* amorphous oxide of Ga and Zn in the atomic ratio 1:5, O atom (neighbours Ga at 1.83 Å (which has 4 O), Zn at 1.92 Å (4 O), Zn at 2.01 Å (4 O)), defect-free, quenched sample 5, 1 eV broadening, energy scale calibrated to ZnO's measured peak: r2SCAN with half a core hole (remark: not checked against measurements; a learned potential made the glass) X-ray absorption cross-section σ at O K-edge peak 1 of 2 1.48 Mb, absolute height of the 2nd of 2 peaks in the oxygen K-edge absorption spectrum 0.60 Mb
* non-crystalline In–Ga–Zn oxide with [In]:[Ga]:[Zn] = 2:3:1, O atom (neighbours Ga at 1.83 Å (which has 4 O), In at 2.12 Å (4 O), In at 2.13 Å (4 O); 2.69 Å from the defect) at an O vacancy (charge 0; the missing O was bonded to 3 In; nearest metals In at 1.4 Å, In at 2.1 Å, In at 2.2 Å, Ga at 3.1 Å and Zn at 3.3 Å), 1 eV broadening, energy scale calibrated to ZnO's measured peak: r2SCAN with a full core hole (remark: not checked against measurements; a learned potential made the glass) X-ray absorption cross-section σ at O K-edge peak 1 of 4 0.53 Mb, absolute height of the 2nd of 4 peaks in the oxygen K-edge absorption spectrum 0.88 Mb, O K-edge absorption cross section at the 3rd of 4 peaks 0.87 Mb, peak absorption cross section σ_peak at the oxygen K edge (4th peak out of 4) 0.36 Mb
* amorphous In-Ga-Zn oxide (In:Ga:Zn = 4:1:1), O atom (neighbours In at 2.03 Å (which has 5 O), In at 2.12 Å (5 O), In at 2.17 Å (5 O); 2.7 Å from the defect) at an O vacancy (charge 0; the missing O was bonded to 3 In; nearest metals In at 1.7 Å, In at 2.1 Å, In at 2.5 Å, In at 3.1 Å and In at 3.1 Å), 1 eV broadening, energy scale calibrated to ZnO's measured peak: r2SCAN with half a core hole (remark: not checked against measurements; a learned potential made the glass; it may ionize in a larger cell) X-ray absorption cross-section σ at O K-edge peak 1 of 4 1.05 Mb, absolute height of the 2nd of 4 peaks in the oxygen K-edge absorption spectrum 0.78 Mb, O K-edge absorption cross section at the 3rd of 4 peaks 0.98 Mb, peak absorption cross section σ_peak at the oxygen K edge (4th peak out of 4) 0.55 Mb
* amorphous Ga2O3, O atom (neighbours Ga at 1.90 Å (which has 4 O), Ga at 1.90 Å (4 O), Ga at 1.98 Å (5 O)), defect-free, quenched sample 8, 1 eV broadening, energy scale calibrated to ZnO's measured peak: r2SCAN with a full core hole (remark: not checked against measurements; a learned potential made the glass) X-ray absorption cross-section σ at O K-edge peak 1 of 3 1.22 Mb, absolute height of the 2nd of 3 peaks in the oxygen K-edge absorption spectrum 0.92 Mb, O K-edge absorption cross section at the 3rd of 3 peaks 0.44 Mb
* amorphous In-Ga oxide (In:Ga = 2:1), O atom (neighbours Ga at 2.04 Å (which has 5 O), In at 2.25 Å (6 O), In at 2.28 Å (6 O), In at 2.32 Å (6 O)), defect-free, quenched sample 6, 1 eV broadening, energy scale calibrated to ZnO's measured peak: r2SCAN with a full core hole (remark: not checked against measurements; a learned potential made the glass) X-ray absorption cross-section σ at O K-edge peak 1 of 2 1.08 Mb, absolute height of the 2nd of 2 peaks in the oxygen K-edge absorption spectrum 0.81 Mb
* non-crystalline In–Ga–Zn oxide with [In]:[Ga]:[Zn] = 3:2:1, O atom (neighbours Ga at 1.83 Å (which has 4 O), Zn at 2.13 Å (6 O), In at 2.23 Å (5 O), In at 2.29 Å (6 O)), defect-free, quenched sample 5, 1 eV broadening, energy scale calibrated to ZnO's measured peak: r2SCAN with a full core hole (remark: not checked against measurements; a learned potential made the glass) X-ray absorption cross-section σ at O K-edge peak 1 of 3 0.89 Mb, absolute height of the 2nd of 3 peaks in the oxygen K-edge absorption spectrum 0.99 Mb, O K-edge absorption cross section at the 3rd of 3 peaks 0.96 Mb
* amorphous oxide of Ga and Zn in the atomic ratio 1:2, O atom (neighbours Ga at 1.88 Å (which has 4 O), Zn at 1.98 Å (4 O), Zn at 2.00 Å (4 O), Zn at 2.04 Å (4 O)), defect-free, quenched sample 6, 1 eV broadening, energy scale calibrated to ZnO's measured peak: LAK with a full core hole on r2SCAN geometries (remark: not checked against measurements; a learned potential made the glass) X-ray absorption cross-section σ at O K-edge peak 1 of 3 1.27 Mb, absolute height of the 2nd of 3 peaks in the oxygen K-edge absorption spectrum 1.29 Mb, O K-edge absorption cross section at the 3rd of 3 peaks 0.38 Mb
* amorphous InGaZnO₄ generated with a cooling rate of 3 K/ps, mean spectrum of 8 random O atoms, defect-free, quenched sample 6, 1 eV broadening, energy scale calibrated to ZnO's measured peak: r2SCAN with half a core hole (remark: not checked against measurements; a learned potential made the glass) peak photoabsorption cross section in the single-peaked O K-edge spectrum 1.02 Mb